formula; space group; case; theory; remark; ΔE_f [eV/atom]
GaAlSe3 (gallium aluminum selenide); C2/m; 2D sheet, 1L; PBEsol+D3(BJ); doubtful: it includes the strain energy of another functional's geometry; -0.48
intermetallic SrRh2Sn2; I4/mmm; -; OFR2; doubtful: it includes the strain energy of another functional's geometry; -0.62
ordered Mg0.5Zn0.5S; Pmc2_1; -; r²SCAN+D3(BJ); doubtful: it includes the strain energy of another functional's geometry; -1.35
La2Sc2Ge2N; I4/mmm; -; HSE06; doubtful: it includes the strain energy of another functional's geometry; -1.31
intermetallic Ni2AuAgSn4; C2/m; -; HSE06; -; -0.17
ordered Hf0.25Zr0.5Ti0.25N; C2/m; -; AM05; doubtful: it includes the strain energy of another functional's geometry; -2.03
CdMgHg2S3Se; Pm; -; PET-OMat-S+D3(BJ) (machine-learned potential); -; -0.60
BaB2GeO6; R-3; -; PBEsol; -; -2.44
BaMoSbO6; P312; -; PBEsol; -; -2.09
Ca2Pd3; P4/mbm; -; MACE-MPA-0 (machine-learned potential); -; -0.61
intermetallic FeRuCoNi; Fmmm; -; BEEF-vdW; doubtful: it includes the strain energy of another functional's geometry; 0.13
intermetallic V5Au; Cmmm; -; MACE-MPA-0 (machine-learned potential); -; -0.01
intermetallic CaPtPdGa2; P4/nmm; -; r²SCAN+SOC; -; -0.87
In2TeSe; P-3m1; sheet, 1 layer; SevenNet-0+D3(BJ) (machine-learned potential); -; -0.29
Cs3KNiO4; Cm; -; PBEsol; -; -1.11
Na3LiCu2As2; Pm; -; PET-MAD-S 1.6 (machine-learned potential); -; -0.48
MgZn5STe5; Pm; -; HSE06; -; -0.71
orthorhombic cadmium diphosphide; -; -; AM05; doubtful: it includes the strain energy of another functional's geometry; -0.11
CoRhAs2P2; Pc; -; PBEsol; -; -0.58
intermetallic AgZn2Ga; R3m; -; PBEsol; -; -0.01
ordered Au2C3Se2.5S0.5; P1; -; r2SCAN; doubtful: it includes the strain energy of another functional's geometry; 0.16
Ag2HgO4 (silver mercury oxide); I4_1/a; -; LDA; doubtful: it includes the strain energy of another functional's geometry; -0.39
CoO8Cl2; R-3; -; r²SCAN+rVV10; -; -0.20
Cd4Sn4Se5STe2; I4mm; -; SevenNet-l3i5 (machine-learned potential); -; -0.41
TiSn3S2Se6; Cm; 2D sheet, 1L; r²SCAN+D3(BJ); -; -0.59
PtNiSi2 (platinum nickel silicide); P2_1/m; -; PBEsol; -; -0.67
Ti5FeN6 (titanium iron nitride); C2/m; -; PBEsol; not the ground state; -1.58
ordered In0.6Al0.1Ga0.3P; C2; -; SevenNet-0 (machine-learned potential); -; -0.30
D019 Ti3Sn; -; -; LDA; -; -0.36
Ni2AlSi2Ge; P21; -; LDA; doubtful: it includes the strain energy of another functional's geometry; -0.46
PdV2Te6; C2/m; -; r²SCAN+rVV10; doubtful: it includes the strain energy of another functional's geometry; -0.41
intermetallic Mg2Ag2In; P4/mbm; -; r2SCAN; -; -0.15